Within r²SCAN+rVV10, SnBiAs2 [R3m] is found to have a calculated energy gap of 0.0 eV.
Ba4SnGeBi4 [Cm] (-1.2% biaxial strain in the (010) plane) was studied in PET-OMat-S (machine-learned potential), where its mean atomic volume equals 39 Å^3/atom.
Within N12, C10H6Tl2F4N4 [C2/m] (at 4 GPa) is found to have a conduction-band effective mass of 1.43 mₑ.
Within PET-OMat-S (machine-learned potential), Ti3Se4 [C2/m] (-0.75% uniaxial strain along [001]) is found to have a mean atomic volume of 20 Å^3/atom.